{"compound": "NbTcBe4", "space_group": "F-43m", "system": "interstitial H", "method": "DFT-r2SCAN", "binding energy of one added H atom [eV]": -0.57, "volume that one added H atom takes up [Å³]": 2.6, "change of the cell's net moment with one H atom added [μB]": 0.00}